First-principles data

## Ga₄Cu₃Se₈ (space group P4̄, tetragonal)
r2SCAN meta-GGA results
remark: metallic, and in good metals electrons carry most of the heat
K/G: 2.21
longitudinal sound velocity: 4.07 km/s
transverse sound velocity: 2.16 km/s
mean sound velocity vm: 2.42 km/s
Debye characteristic temperature: 254 K
minimum lattice thermal conductivity κ_min: 0.58 W m⁻¹ K⁻¹

## La5Sb3Br (space group P63/mcm)
r²SCAN+rVV10 results
average QTAIM charge of La: 1.20 e
average QTAIM charge of Sb: -1.73 e
average QTAIM charge of Br: -0.83 e

## Cu₃Ti₄Sc₂N₃ (space group C2/c, monoclinic)
r2SCAN meta-GGA results
average QTAIM charge of Sc: 1.60 e
average QTAIM charge of Ti: 1.46 e
average QTAIM charge of Cu: -1.12 e
average QTAIM charge of N: -1.89 e

## Ra4La2RuSbO12 (space group R-3m)
r2SCAN meta-GGA results
La-site Vzz: -0.176 ×10²¹ V/m²
lanthanum electric field gradient (EFG) asymmetry parameter: 0.85
magnitude of the La quadrupole coupling constant: 0.876 MHz
highest La NQR frequency: 0.173 MHz
Ru-site Vzz: 0.159 ×10²¹ V/m²
ruthenium electric field gradient (EFG) asymmetry parameter: 0.36

## SnBiAg₂Se₄ (space group R3m, rhombohedral)
r2SCAN meta-GGA results
ε2 at 3 eV excluding the intraband (Drude) term: 22
ε2 at 5 eV excluding the intraband (Drude) term: 4.2

## Sn₂CoZr₂ (space group C2/m, monoclinic)
r2SCAN meta-GGA results
average Bader volume per Zr atom: 16.4 Å³
average Bader volume per Co atom: 17.1 Å³
average Bader volume per Sn atom: 25.5 Å³

## ReTl₂Cl₆ (space group Fm3̄m, cubic)
r²SCAN+rVV10 results
volume per atom: 25.7 Å^3/atom

## U₃TlO₉ (space group Cmmm, orthorhombic)
r²SCAN+U results
formation energy from the elements: -2.98 eV per atom

## IrNi₂Ta (space group Amm2, orthorhombic)
r2SCAN meta-GGA results
wavelength at the reflectance minimum: 400 nm
reflectivity at the dip: 56 %

## TaTiInO₆ (space group P3̄1c, trigonal)
r2SCAN meta-GGA results
average Bader volume per In atom: 11.8 Å³
average Bader volume per Ti atom: 6.8 Å³
average Bader volume per Ta atom: 8.9 Å³
average Bader volume per O atom: 12.9 Å³

## In₃Tl₂NaBr₆ (space group C2/m, monoclinic)
r²SCAN+rVV10 results
volume per atom: 33.4 Å^3/atom

## Zr6CO (space group R32)
r2SCAN meta-GGA results
bare conduction-electron plasma energy Ep: 1.65 eV
lowest unscreened intraband plasma energy over electric-field directions: 1.56 eV
lowest plasmon energy: 16.27 eV
αs (opaque sample): 45 %
VLT (10 nm film): 25 %
hyperbolic bandwidth: 0.00 eV

## AgKPO₄ (space group Pna2₁, orthorhombic)
r2SCAN meta-GGA results
energy above the ground-state hull: 11 meV atom⁻¹
cohesive energy (E_coh): 4.45 eV per atom
mass per unit volume: 3.81 g/cm3

## AgY₂Ge₂ (space group C2/m, monoclinic)
r2SCAN meta-GGA results
average QTAIM charge of Y: 1.57 e
average QTAIM charge of Ag: -0.60 e
average QTAIM charge of Ge: -1.27 e

## Sc2Co (space group I4/mcm)
r2SCAN meta-GGA results
average QTAIM charge of Sc: 1.19 e
average QTAIM charge of Co: -2.38 e

## Fr2RbZnF6 (space group Fm-3m)
r2SCAN meta-GGA results
ε2 at 0.5 eV excluding the intraband (Drude) term: 0.00
ε2 at 0.75 eV excluding the intraband (Drude) term: 0.01
ε2 at 1 eV excluding the intraband (Drude) term: 0.66
ε2 at 1.25 eV excluding the intraband (Drude) term: 1.0
ε2 at 1.5 eV excluding the intraband (Drude) term: 0.41
ε2 at 2 eV excluding the intraband (Drude) term: 0.00